Computed values

4H-SiC(0001) with 1 ML of OH atop Si, after OH-to-F exchange at 6.1 sites per nm², removal of one surface atom as SiF4(g), 0.98 nm² surface cell; HSE06//r2SCAN+rVV10 (remark: not checked against measurements; an upper bound; on the hexagonally stacked one of this polytype's two terraces; the starting surface has a lower form); removal energy (at the easiest site found, with any ligands taken from the surface) 8.84 eV
initially bare Si0.5Ge0.5(100), with buckled dimers (p(2×2)), after adsorbing 1.6 F per nm², removal of one surface atom as SiF(g), 1.23 nm² cell; HSE06//r2SCAN+rVV10 (remark: not checked against measurements; an upper bound; one random arrangement of the alloy); removal energy (at the easiest site found, with any ligands taken from the surface) 4.71 eV
initially bare Cu(111), after adsorbing 4.6 Cl per nm², removal of one surface atom as CuCl2(g), 0.66 nm² cell; r2SCAN+rVV10 (remark: not checked against measurements; an upper bound); removal energy (at the easiest site found, with any ligands taken from the surface) 5.19 eV
previously adsorbate-free (110) face of InP loaded with 4.1 HF per square nanometer, removal of one surface atom as InF3(g), 1.47 nm² surface cell; RPBE//r2SCAN+rVV10 (remark: not checked against measurements; a rebuilt layer, which a real surface needn't reach; an upper bound); removal energy (at the easiest site found, with any ligands taken from the surface) 2.50 eV
initially bare a-InGaZnO$_4$ with 12.0 HCl adsorbed per nm², removal of one surface atom as ZnCl2(g), 1.16 nm² surface cell; HSE06//r2SCAN+rVV10 (remark: not checked against measurements; a rebuilt layer, which a real surface needn't reach; an upper bound; one patch of a glass that a learned potential made); removal energy (at the easiest site found, with any ligands taken from the surface) 1.22 eV
initially bare TiN(100), after replacing 2.8 N per nm² by 2 O each, removal of one surface atom as TiO(g), 0.71 nm² surface cell; r2SCAN+rVV10 (remark: not checked against measurements; a rebuilt layer, which a real surface needn't reach; an upper bound); removal energy (at the easiest site found, with any ligands taken from the surface) 6.28 eV
clean Al(110) surface after uptake of 1.1 Cl atoms/nm², removal of one surface atom as AlCl(g), 0.90 nm² surface cell; r2SCAN+rVV10 (remark: not checked against measurements; an upper bound); removal energy (at the easiest site found, with any ligands taken from the surface) 2.56 eV
clean Ru(0001) surface after uptake of 4.0 N atoms/nm², removal of one surface atom as Ru(g), 0.76 nm² surface cell; rev-vdW-DF2//r2SCAN+rVV10 (remark: not checked against measurements; an upper bound); removal energy (at the easiest site found, with any ligands taken from the surface) 9.31 eV
HF-adsorbed β-Ga$_2$O$_3$(010) (rearranged, initially clean, 10.2 molecules/nm²), removal of one surface atom as GaF3(g), 1.37 nm² surface cell; HSE06//r2SCAN+rVV10 (remark: not checked against measurements; a rebuilt layer, which a real surface needn't reach; an upper bound); removal energy (at the easiest site found, with any ligands taken from the surface) 4.14 eV
rearranged form of amorphous HfO2 with F, after replacing 2.5 O per nm² by 2 F each, removal of one surface atom as HfF4(g), 1.20 nm² cell; HSE06//r2SCAN+rVV10 (remark: not checked against measurements; a rebuilt layer, which a real surface needn't reach; an upper bound; one patch of a glass that a learned potential made; the slab may be too thin); removal energy (at the easiest site found, with any ligands taken from the surface) 2.75 eV
HBr/Si(100) at a coverage of 0.8 HBr per nm², starting from the clean p(2×2) buckled-dimer surface, removal of one surface atom as SiBr(g), 1.18 nm² surface cell; RPBE//r2SCAN+rVV10 (remark: not checked against measurements; an upper bound); removal energy (at the easiest site found, with any ligands taken from the surface) 5.27 eV
initially bare Ge(100), with buckled dimers (p(2×2)), after adsorbing 3.1 F per nm², removal of one surface atom as GeF2(g), 1.28 nm² cell; HSE06//r2SCAN+rVV10 (remark: not checked against measurements; an upper bound); removal energy (at the easiest site found, with any ligands taken from the surface) 2.94 eV
NH$_2$/NH-terminated a-Si$_3$N$_4$ with 3.4 HCl/nm² adsorbed (rearranged structure), removal of one surface atom as NH3(g), 1.16 nm² surface cell; rev-vdW-DF2//r2SCAN+rVV10 (remark: not checked against measurements; a rebuilt layer, which a real surface needn't reach; an upper bound; one patch of a glass that a learned potential made); removal energy (at the easiest site found, with any ligands taken from the surface) 0.76 eV
initially bare RuAl(110), after adsorbing 4.0 O per nm², removal of one surface atom as RuO4(g), 1.00 nm² cell; RPBE//r2SCAN+rVV10 (remark: not checked against measurements; an upper bound; r2SCAN+rVV10's magnetism here may be an artefact; this coverage is unstable against its neighbours, or a lower structure was missed); removal energy (at the easiest site found, with any ligands taken from the surface) 7.77 eV
rearranged F-bearing amorphous Al$_2$O$_3$ surface at an adsorbed HF coverage of 1.8 nm⁻², removal of one surface atom as AlF3(g), 1.11 nm² surface cell; RPBE//r2SCAN+rVV10 (remark: not checked against measurements; a rebuilt layer, which a real surface needn't reach; an upper bound; one patch of a glass that a learned potential made); removal energy (at the easiest site found, with any ligands taken from the surface) 1.97 eV
initially bare Pt(110), after adsorbing 13.8 Cl per nm², removal of one surface atom as PtCl2(g), 0.87 nm² cell; RPBE//r2SCAN+rVV10 (remark: not checked against measurements; a rebuilt layer, which a real surface needn't reach; an upper bound); removal energy (at the easiest site found, with any ligands taken from the surface) 0.96 eV
HCl-treated ZnO(10$\bar{1}$0) (wurtzite, bare before treatment, 6.0 molecules adsorbed per nm²), removal of one surface atom as H2O(g), 1.34 nm² surface cell; rev-vdW-DF2//r2SCAN+rVV10 (remark: not checked against measurements; an upper bound); removal energy (at the easiest site found, with any ligands taken from the surface) 1.10 eV
initially bare bixbyite In2O3(111), after replacing 3.4 O per nm² by 2 Cl each, removal of one surface atom as InCl3(g), 1.78 nm² cell; r2SCAN+rVV10 (remark: not checked against measurements; a rebuilt layer, which a real surface needn't reach; an upper bound); removal energy (at the easiest site found, with any ligands taken from the surface) 4.97 eV
initially bare rutile TiO2(110), after adsorbing 2.6 HF per nm², removal of one surface atom as H2O(g), 1.15 nm² cell; RPBE//r2SCAN+rVV10 (remark: not checked against measurements; a rebuilt layer, which a real surface needn't reach; an upper bound; sensitive to the slab's thickness); removal energy (at the easiest site found, with any ligands taken from the surface) 0.42 eV
rearranged form of amorphous SiO2 with F, after adsorbing 4.1 HF per nm², removal of one surface atom as H2O(g), 1.45 nm² cell; RPBE//r2SCAN+rVV10 (remark: not checked against measurements; a rebuilt layer, which a real surface needn't reach; an upper bound; one patch of a glass that a learned potential made); removal energy (at the easiest site found, with any ligands taken from the surface) 0.23 eV
HF/hydroxylated Y$_2$O$_3$(111) (bixbyite, 3.1 HF per nm² adsorbed on a surface with 3.1 bridging OH per nm²), removal of one surface atom as H2O(g), 1.94 nm² surface cell; rev-vdW-DF2//r2SCAN+rVV10 (remark: not checked against measurements; a rebuilt layer, which a real surface needn't reach; an upper bound); removal energy (at the easiest site found, with any ligands taken from the surface) 1.38 eV
pristine monoclinic ZrO$_2$($\bar{1}$11) slab after adding 10.5 HBr per nm² as adsorbate, removal of one surface atom as H2O(g), 1.33 nm² surface cell; RPBE//r2SCAN+rVV10 (remark: not checked against measurements; a rebuilt layer, which a real surface needn't reach; an upper bound); removal energy (at the easiest site found, with any ligands taken from the surface) 0.62 eV
clean W(110) surface after uptake of 10.6 O atoms/nm², removal of one surface atom as WO3(g), 0.85 nm² surface cell; rev-vdW-DF2//r2SCAN+rVV10 (remark: not checked against measurements; an upper bound); removal energy (at the easiest site found, with any ligands taken from the surface) 10.29 eV
initially bare AlN(10-10), after adsorbing 4.3 HCl per nm², removal of one surface atom as NH3(g), 0.93 nm² cell; RPBE//r2SCAN+rVV10 (remark: not checked against measurements; an upper bound); removal energy (at the easiest site found, with any ligands taken from the surface) 5.13 eV
GaAs (110) surface, bare before adsorption, with 13.3 × 10¹⁴ Cl atoms/cm² adsorbed, removal of one surface atom as AsCl3(g), 1.35 nm² surface cell; RPBE//r2SCAN+rVV10 (remark: not checked against measurements; a rebuilt layer, which a real surface needn't reach; an upper bound); removal energy (at the easiest site found, with any ligands taken from the surface) -0.29 eV
clean Ag(100) surface after uptake of 6.0 Cl atoms/nm², removal of one surface atom as Ag(g), 1.33 nm² surface cell; RPBE//r2SCAN+rVV10 (remark: not checked against measurements; an upper bound); removal energy (at the easiest site found, with any ligands taken from the surface) 2.18 eV
initially bare Mo(110), after adsorbing 1.2 F per nm², removal of one surface atom as Mo(g), 0.84 nm² cell; RPBE//r2SCAN+rVV10 (remark: not checked against measurements; an upper bound); removal energy (at the easiest site found, with any ligands taken from the surface) 6.50 eV
single layer of MoS$_2$ in which 5.7 S per nm² have been exchanged for O, removal of one surface atom as MoO3(g), 1.40 nm² surface cell; RPBE//r2SCAN+rVV10 (remark: not checked against measurements; an upper bound; its electronic state is in doubt); removal energy (at the easiest site found, with any ligands taken from the surface) 9.70 eV